DFT results

formula  system  functional  remark  electronic energy of the third transition state relative to the separated reactants (Si-N breaks) [kJ/mol]
the aqueous cleavage of the Si-N bond of Si(OH)2-NH in the ring Si(OH)2NH(SiH2NH)2 (a cluster model of silicon nitride) by HF with H3O⁺  3 further explicit waters, etchant at 1 mol/L, its parts already together, associative path  ωB97M-V/SMD//B3LYP-D4  this method missed its lab check; no saddle was found, so a constrained structure stands in for it  -90.9